PET-OMat-S (machine-learned potential) gives SnSi₄C₃Ge₂ (I4̄m2, tetragonal) a bulk modulus of 114 GPa.

PBEsol gives ordered Na₀.₅Li₀.₅BaPdH₃ (P3̄m1, trigonal) a bulk modulus of 41 GPa.

PET-OMAD-S (machine-learned potential) gives SnPbSSe (R3m, rhombohedral) a bulk modulus of 53 GPa.

MACE-MPA-0 (machine-learned potential) gives Si₈Ge₃C₅ (I4̄m2, tetragonal) a bulk modulus of 133 GPa.

In the lab, HfN (Fm-3m) shows a bulk modulus of 306 GPa (rock salt, from single-crystal elastic constants). PBEsol gives rock-salt HfN (Fm-3m) a bulk modulus of 294 GPa.

optB88-vdW predicts that GaBP₂ (P4̄m2, tetragonal) has a bulk modulus of 109 GPa.

When GaAs (F-43m) is measured, the bulk modulus is 75 GPa (cubic). PBEsol predicts that zinc blende gallium monoarsenide (F4̄3m, cubic) has a bulk modulus of 71 GPa.

PBE predicts that Ti₂HfN₃ (P3̄m1, trigonal) has a bulk modulus of 262 GPa.

PET-OMat-S (machine-learned potential) gives Ni₅Co₄Fe₂Mn (Pmmm, orthorhombic) a bulk modulus of 169 GPa.

PET-MAD-S 1.6+D3(BJ) (machine-learned potential) predicts that MoW₂Si₄Ge₂ (C2, monoclinic) has a bulk modulus of 193 GPa.

PBEsol gives NiCo₂Fe (P4/mmm, tetragonal) a bulk modulus of 213 GPa.

LDA gives ZnSnO3 (C2/m) a bulk modulus of 140 GPa.

PET-OMat-S+D3(BJ) (machine-learned potential) gives ordered Ga₀.₅In₀.₅As₀.₃₇₅P₀.₁₂₅Sb₀.₅ (P3m1, trigonal) a bulk modulus of 52 GPa.

PET-MAD-S 1.6 (machine-learned potential) gives Pt3PdGe2Si2 (Pm) a bulk modulus of 148 GPa.

PET-OMat-S (machine-learned potential) gives RuMoGe₂ (P2₁, monoclinic) a bulk modulus of 174 GPa.

PET-OMat-S (machine-learned potential) predicts that Pd5Pt3Se8 (P1) has a bulk modulus of 104 GPa.

PBE gives ordered Sn₀.₅Ge₀.₂₅Si₀.₂₅ (P3m1, trigonal) a bulk modulus of 46 GPa.

revPBE gives ordered Ba₀.₂₅Sr₀.₇₅ (Fm3̄m, cubic) a bulk modulus of 19 GPa.

Experimentally, CdSe (P63mc) has a bulk modulus of 55 GPa. PBE+D3(BJ) predicts that sphalerite-type cadmium(II) selenide has a bulk modulus of 49 GPa.

SevenNet-l3i5 (machine-learned potential) predicts that Mg₂AgLi₃C₄O₁₂ (P1, triclinic) has a bulk modulus of 37 GPa.

SevenNet-0 (machine-learned potential) gives ordered ZnSe₀.₂Te₀.₈ (R3m, rhombohedral) a bulk modulus of 45 GPa.

MACE-MPA-0 (machine-learned potential) predicts that AlIn3N4 (P-43m) has a bulk modulus of 133 GPa.

SevenNet-0 (machine-learned potential) predicts that ordered Mg₁.₅Cd₀.₅Sn₀.₅Si₀.₅O₄ (R3m, rhombohedral) has a bulk modulus of 136 GPa.

PBEsol gives ordered AlAs₀.₇₅P₀.₂₅ (P4̄3m, cubic) a bulk modulus of 76 GPa.

PBEsol predicts that ordered CdS₀.₄Se₀.₂Te₀.₄ (R3m, rhombohedral) has a bulk modulus of 49 GPa.

Experiment gives Ge (Fd-3m) a bulk modulus of 77 GPa (298 K). r2SCAN gives α-germanium a bulk modulus of 72 GPa.

MACE-MPA-0 (machine-learned potential) predicts that ordered In₀.₄Al₀.₆As (C2, monoclinic) has a bulk modulus of 67 GPa.

PBEsol gives ordered In₀.₈Ga₀.₂Sb (Imm2, orthorhombic) a bulk modulus of 44 GPa.

PET-MAD-S 1.6 (machine-learned potential) gives InGa4P5 (Cm) a bulk modulus of 75 GPa.

MACE-MPA-0 (machine-learned potential) predicts that Pd₅Co₉ (P3m1, trigonal) has a bulk modulus of 181 GPa.

PBE+D3(BJ) gives AsP₃ (R3̄m, rhombohedral) (remark: doubtful: differences from other cells or methods may come from unequal k-meshes, smearings or other settings) a bulk modulus of 61 GPa.

PET-OMAD-S (machine-learned potential) predicts that Tl2ZnI3Cl (P21) has a bulk modulus of 9 GPa.